DFT results

r²SCAN+D3(BJ) predicts that CuPN2 (space group I-42d) has a strong-absorption edge at α = 10 × 10⁴ cm⁻¹ of 3.521 eV, a reflectance at 589 nm of 18.79 %, a real refractive index (589 nm) of 2.530, an Im(ñ) at 589 nm of 0.000, a real refractive index (193 nm) of 2.205 and an Im(ñ) at 193 nm of 0.997. HSEsol predicts that Pb2Hg2SeTe3 (space group P-4m2) has a calculated E_g (direct) of 1.109 eV and a hole conductivity effective mass (directional harmonic mean) of 0.425 m0. MS2 gives cesium hexafluoroiodate(V) (space group No. 166) a formation enthalpy of -1.93 eV atom⁻¹. B1WC gives Ga2TeS (space group P-3m1) (+1.6% uniaxial strain along [1-100]) a calculated E_g (direct) of 0.715 eV. GGA-PBEsol gives Au9 Ga2 Zn1 (space group No. 123) a formation enthalpy of -0.10 eV atom⁻¹. HSE12s gives magnesium orthosilicate (space group No. 164) (-1.5% strain applied along the [1-100] axis) a calculated band gap E_g of 7.11 eV. Measurements on unstrained Mg2SiO4 (forsterite, Pnma) find a band gap of 8.4 eV (single crystal). WC predicts that LaCoAs2 (space group P4/nmm) has a DOS within ~0.2 eV of E_F of 0.591 states/eV per atom, a spin polarisation of the electronic states near the Fermi level of 26.65 % and a maximum site-projected spin moment of 0.318 Bohr magnetons. r²SCAN predicts that BaSr2Ag3O6 (space group C2/m) has a DOS within ~0.4 eV of E_F of 0.153 states/eV per atom. vdW-DF-C09 predicts that CsH (space group Pm-3m) (+3% biaxial strain in the (111) plane) (remark: doubtful) has an electron effective mass m* of 0.37 m0. r²SCAN+D3(BJ) predicts that C20H8N2S4 (space group No. 4) (remark: doubtful: it relaxed to a cell whose proportions differ from the given one's by over 8%) has a calculated E_g (direct) of 1.940 eV. HSE predicts that Au1 Pd1 Ti1 (space group No. 107) has a DOS within ~0.2 eV of E_F of 0.317 states/eV per atom and an average v_F of 5.578 10⁵ m/s. r²SCAN predicts that Ge1 Hf3 Nb3 Si2 (space group No. 189) (fixed Zr3Hf3GeSi2 cell) has a DOS within ~0.2 eV of E_F of 0.473 states/eV per atom.